{"formula": "CaSnTeO6", "sg": "P312", "xc": "r2SCAN meta-GGA", "largest shear thickness coupling k2 [%]": 0.5, "largest clamped film e31f [C/m²]": 0.27, "largest harvesting figure [GPa]": 0.85}
{"formula": "Cd5TeS4", "sg": "I-4m2, tetragonal", "xc": "r²SCAN+rVV10 and r²SCAN", "largest shear thickness coupling k2 [%]": 3.4, "largest clamped film e31f [C/m²]": 0.30, "largest harvesting figure [GPa]": 1.1}
{"formula": "MgTi2O5", "sg": "Cmc21, orthorhombic", "xc": "r2SCAN meta-GGA", "largest shear thickness coupling k2 [%]": 1.5, "largest clamped film e31f [C/m²]": 1.15, "largest harvesting figure [GPa]": 2.6}
{"formula": "GeSi", "sg": "P-6m2, hexagonal", "xc": "r2SCAN meta-GGA", "largest shear thickness coupling k2 [%]": 0.1, "largest clamped film e31f [C/m²]": 0.08, "largest harvesting figure [GPa]": 0.06}
{"formula": "MgHgS2", "sg": "R3m, rhombohedral", "xc": "r2SCAN meta-GGA", "largest shear thickness coupling k2 [%]": 6.7, "largest clamped film e31f [C/m²]": 0.59, "largest harvesting figure [GPa]": 3.0}
{"formula": "TeSe2", "sg": "C2, monoclinic", "xc": "r²SCAN+rVV10 and r²SCAN", "largest shear thickness coupling k2 [%]": 38.5, "largest clamped film e31f [C/m²]": 1.36, "largest harvesting figure [GPa]": 9.4}
{"formula": "CsCa(NO2)3", "sg": "R3, rhombohedral", "xc": "r2SCAN meta-GGA", "largest shear thickness coupling k2 [%]": 0.7, "largest clamped film e31f [C/m²]": 0.09, "largest harvesting figure [GPa]": 0.2}
{"formula": "Cs4Cu3F10", "sg": "C2, monoclinic", "xc": "r²SCAN and HSE06", "largest shear thickness coupling k2 [%]": 0.3, "largest clamped film e31f [C/m²]": 0.08, "largest harvesting figure [GPa]": 0.1}
{"formula": "Rb2Li5B7O14", "sg": "Ama2, orthorhombic", "xc": "r2SCAN meta-GGA", "largest shear thickness coupling k2 [%]": 1.2, "largest clamped film e31f [C/m²]": 0.25, "largest harvesting figure [GPa]": 1.1}
{"formula": "AgGa5Se4S4", "sg": "P-42m", "xc": "r2SCAN meta-GGA", "largest shear thickness coupling k2 [%]": 0.4, "largest clamped film e31f [C/m²]": 0.13, "largest harvesting figure [GPa]": 0.2}
{"formula": "Bi4Ti3O12", "sg": "Pc", "xc": "r2SCAN meta-GGA", "largest shear thickness coupling k2 [%]": 35.2, "largest clamped film e31f [C/m²]": 3.90, "largest harvesting figure [GPa]": 20.7}
{"formula": "SrCaZnP2", "sg": "Cmc21, orthorhombic", "xc": "r2SCAN meta-GGA", "largest shear thickness coupling k2 [%]": 17.8, "largest clamped film e31f [C/m²]": 1.38, "largest harvesting figure [GPa]": 11.6}
{"formula": "Ba3B2N4", "sg": "P212121, orthorhombic", "xc": "r2SCAN meta-GGA", "largest shear thickness coupling k2 [%]": 1.2, "largest clamped film e31f [C/m²]": 0.24, "largest harvesting figure [GPa]": 0.42}
{"formula": "BiMoO4", "sg": "Pnc2, orthorhombic", "xc": "r²SCAN+U and HSE06", "largest shear thickness coupling k2 [%]": 35.1, "largest clamped film e31f [C/m²]": 2.54, "largest harvesting figure [GPa]": 11.5}
{"formula": "chalcopyrite-type LiPN2", "xc": "r2SCAN meta-GGA", "largest shear thickness coupling k2 [%]": 3.1, "largest clamped film e31f [C/m²]": 0.97, "largest harvesting figure [GPa]": 10.3}
{"formula": "InGaAsP", "sg": "R3m", "xc": "r²SCAN+rVV10 and r²SCAN", "largest shear thickness coupling k2 [%]": 0.4, "largest clamped film e31f [C/m²]": 0.17, "largest harvesting figure [GPa]": 0.24}
{"formula": "Ti2Pt2AlSb", "sg": "I-42d", "xc": "r2SCAN meta-GGA", "largest shear thickness coupling k2 [%]": 0.4, "largest clamped film e31f [C/m²]": 0.27, "largest harvesting figure [GPa]": 0.35}
{"formula": "Sr6Mn5O15", "sg": "R32", "xc": "r²SCAN+U and HSE06", "largest shear thickness coupling k2 [%]": 0.4, "largest clamped film e31f [C/m²]": 0.26, "largest harvesting figure [GPa]": 0.52}
{"formula": "chalcopyrite LiInSe2", "xc": "r²SCAN+rVV10 and r²SCAN", "largest shear thickness coupling k2 [%]": 1.7, "largest clamped film e31f [C/m²]": 0.18, "largest harvesting figure [GPa]": 0.4}
{"formula": "SrV4O10", "sg": "Cm, monoclinic", "xc": "r²SCAN+U and HSE06", "largest shear thickness coupling k2 [%]": 6.9, "largest clamped film e31f [C/m²]": 1.64, "largest harvesting figure [GPa]": 7.9}
{"formula": "Ge5Si11", "sg": "P1", "xc": "r2SCAN meta-GGA", "largest shear thickness coupling k2 [%]": 0.0, "largest clamped film e31f [C/m²]": 0.00, "largest harvesting figure [GPa]": 0}
{"formula": "CdZn4Se5", "sg": "P3m1, trigonal", "xc": "r2SCAN meta-GGA", "largest shear thickness coupling k2 [%]": 0.3, "largest clamped film e31f [C/m²]": 0.11, "largest harvesting figure [GPa]": 0.15}
{"formula": "Bi6CoO8(SO4)2", "sg": "C2", "xc": "r²SCAN+U and HSE06", "largest shear thickness coupling k2 [%]": 4.2, "largest clamped film e31f [C/m²]": 0.38, "largest harvesting figure [GPa]": 0.8}
{"formula": "Ti3Ni4Sb4", "sg": "I-42m, tetragonal", "xc": "r2SCAN meta-GGA", "largest shear thickness coupling k2 [%]": 1.0, "largest clamped film e31f [C/m²]": 0.43, "largest harvesting figure [GPa]": 0.83}